First-principles data

crystal & space group & system & functional & remark & result \\
\hline
AgPt4Ca & F-43m, cubic & - & DFT (r2SCAN) & - & density of states within about 0.4 eV of the Fermi level 0.506 states/eV per atom \\
PtPd2Ag6 & C2/m & (100) surface, 16.9 Å film & DFT (LDA) & - & density of states within about 0.2 eV of the Fermi level 0.321 states/eV per atom \\
(1 0 0) ordered In0.5Ga0.25Al0.25Te surface & C2, monoclinic & 10.5 Å film & DFT (r2SCAN) & doubtful: the cells may differ in a second way, such as a distortion that only some of them made, so their differences needn't come from the stated change & ionization energy 5.3 eV \\
NiCdF4 & - & (010) film, about 10 Å thick ({110} on the underlying tetragonal axes), with Br for the outermost F & hybrid DFT (HSE06) & - & magnetic moment 0.3 μB per atom \\
HfB2 & - & (10-11) film, about 15 Å thick & HSE12s & - & computed band gap 0.0 eV \\
(0 1 0) Sc4N2Se3 surface & C2/m, monoclinic & 3.7 Å film & HSEsol & - & ionization energy 6.7 eV \\
YbAuIn & P-62m & (10-10) surface, 13.5 Å film & DFT (r2SCAN) & - & mean distance to the nearest neighbour 2.908 Å; distance between the film's outermost nuclei 11.98 Å; shortest distance between two atoms 2.835 Å \\
(1 0 1) Ni5ZrSc4 surface & P4/mmm, tetragonal & 12.2 Å film & DFT (r2SCAN) & - & work function 3.7 eV \\